Calculated properties

r²SCAN run on B₃Ir [P6₃/mmc], (112̄0)-oriented surface, 7.3 Å thick finished: density of states N(E) averaged over approximately E_F ± 0.2 eV = 0.400 states/eV per atom
PBEsol run on LaNNiSi [P4/nmm], (100)-oriented surface, 5.7 Å thick finished: density of states N(E) averaged over approximately E_F ± 0.2 eV = 0.470 states/eV per atom
GAM run on HfZr₂ [Cmcm], (001)-oriented surface, 12.7 Å thick finished: density of states N(E) averaged over approximately E_F ± 0.2 eV = 1.356 states/eV per atom
HISS run on Au₄Cu₄Ge [I4/mmm] finished: density of states N(E) averaged over approximately E_F ± 0.2 eV = 0.222 states/eV per atom
HSE12s run on Pt3Ag2, (0001) film, about 12 Å thick finished: density of states N(E) averaged over approximately E_F ± 0.2 eV = 0.296 states/eV per atom
GAM run on Ba2PdGe, (11-20) film, about 9 Å thick (on the ordered crystal's own axes) finished: density of states N(E) averaged over approximately E_F ± 0.2 eV = 0.891 states/eV per atom
r²SCAN run on Mg₄PdZn₂ [R3̄m], (0001)-oriented surface, 14.4 Å thick finished: density of states N(E) averaged over approximately E_F ± 0.2 eV = 0.358 states/eV per atom
PBEsol run on BiCaRh [Pnma], (010)-oriented surface, 9.3 Å thick finished: density of states N(E) averaged over approximately E_F ± 0.2 eV = 0.694 states/eV per atom
PBEsol run on PdTiZn₂ [F4̄3m], (110)-oriented surface, 6.5 Å thick finished: density of states N(E) averaged over approximately E_F ± 0.2 eV = 0.895 states/eV per atom
r2SCAN+D3(BJ) run on AuCaSr₂ [Pnma], (110)-oriented surface, 9.4 Å thick finished: density of states N(E) averaged over approximately E_F ± 0.2 eV = 0.893 states/eV per atom
MVS run on AlCa₆Mg₅ [Immm], (001)-oriented surface, 8.2 Å thick finished: density of states N(E) averaged over approximately E_F ± 0.2 eV = 0.702 states/eV per atom
r²SCAN run on FeNi₃ [P6₃/mmc], (0001)-oriented surface, 4.0 Å thick finished: density of states N(E) averaged over approximately E_F ± 0.2 eV = 0.851 states/eV per atom, degree of spin polarisation around E_F = -62.05 %, largest local spin magnetic moment μ_spin = 3.251 μ_B
HSE12s run on SiV₅ [Cmmm], (010)-oriented surface, 6.1 Å thick finished: density of states N(E) averaged over approximately E_F ± 0.2 eV = 0.961 states/eV per atom
r²SCAN run on AuBaMg₂ [R3m], (112̄0)-oriented surface, 4.8 Å thick finished: density of states N(E) averaged over approximately E_F ± 0.2 eV = 0.666 states/eV per atom
HSE06 run on LaCuAuGe2 [I-4m2], (100) surface, 4.3 Å film finished: density of states N(E) averaged over approximately E_F ± 0.2 eV = 0.263 states/eV per atom
SG4 run on AgCu₂ [P3̄m1], (112̄0)-oriented surface, 6.7 Å thick (remark: doubtful: the k-mesh, or the interpolation on it, may be too coarse) finished: density of states N(E) averaged over approximately E_F ± 0.2 eV = 0.270 states/eV per atom
HSE06 run on AlY₂Zn [P4/mmm] finished: density of states N(E) averaged over approximately E_F ± 0.2 eV = 0.430 states/eV per atom, mean Fermi speed = 4.709 10⁵ m/s
PBEsol run on Au₂Zr, (110)-oriented film, ≈10 Å thick, Au → Cd substitution at the outermost Au sites finished: density of states N(E) averaged over approximately E_F ± 0.2 eV = 0.864 states/eV per atom
LDA run on BaGaNiPd [R3m], (112̄0)-oriented surface, 4.3 Å thick (remark: doubtful) finished: density of states N(E) averaged over approximately E_F ± 0.2 eV = 0.806 states/eV per atom
HSE06 run on WCr3 [Fm-3m], (110) surface, 10.3 Å film finished: density of states N(E) averaged over approximately E_F ± 0.2 eV = 0.548 states/eV per atom
r²SCAN run on Nb₆RhW [I4/mmm], (100)-oriented surface, 11.4 Å thick finished: density of states N(E) averaged over approximately E_F ± 0.2 eV = 0.968 states/eV per atom
rev-vdW-DF2 run on AlCuZn₂ [I4/mmm], (100)-oriented surface, 3.8 Å thick finished: density of states N(E) averaged over approximately E_F ± 0.2 eV = 0.509 states/eV per atom
HSE06 run on VGe2O6 [C2/c], (001) surface, 10.4 Å film (remark: doubtful: the run may have ended in a false, metastable or unconverged electronic or spin state) finished: density of states N(E) averaged over approximately E_F ± 0.2 eV = 0.122 states/eV per atom, degree of spin polarisation around E_F = 100 %
r2SCAN+rVV10 run on V3Ir [Fm-3m] finished: density of states N(E) averaged over approximately E_F ± 0.2 eV = 0.624 states/eV per atom, mean Fermi speed = 2.750 10⁵ m/s
LDA run on Ag₃In₈Zn [Pm3̄m], (111)-oriented surface, 3.8 Å thick (remark: doubtful) finished: density of states N(E) averaged over approximately E_F ± 0.2 eV = 0.227 states/eV per atom
HSE06 run on PS₂Sc₄Si [I4̄m2] finished: density of states N(E) averaged over approximately E_F ± 0.2 eV = 0.195 states/eV per atom
PBEsol run on beta-Co, (110)-oriented surface, 3.7 Å thick finished: density of states N(E) averaged over approximately E_F ± 0.2 eV = 1.560 states/eV per atom, degree of spin polarisation around E_F = -80.36 %, largest local spin magnetic moment μ_spin = 1.864 μ_B
WC run on Al₂CoY [Cmcm], (001)-oriented surface, 14.0 Å thick finished: density of states N(E) averaged over approximately E_F ± 0.2 eV = 0.685 states/eV per atom
vdW-DF3-opt2 run on Al₄As₃GaN₂ [R3m] finished: density of states N(E) averaged over approximately E_F ± 0.2 eV = 0.072 states/eV per atom
HSE12s run on CoPd₃ [P4/mmm], (110)-oriented surface, 7.6 Å thick finished: density of states N(E) averaged over approximately E_F ± 0.2 eV = 0.295 states/eV per atom, degree of spin polarisation around E_F = -20.84 %, largest local spin magnetic moment μ_spin = 2.671 μ_B
HSE06 run on Pt₂SiSr [P6₂22], (112̄0)-oriented surface, 10.3 Å thick finished: density of states N(E) averaged over approximately E_F ± 0.2 eV = 0.251 states/eV per atom
r²SCAN run on MnMoV₂, (110)-oriented film, ≈8 Å thick, Mn → Hf substitution at the outermost Mn sites finished: density of states N(E) averaged over approximately E_F ± 0.2 eV = 1.018 states/eV per atom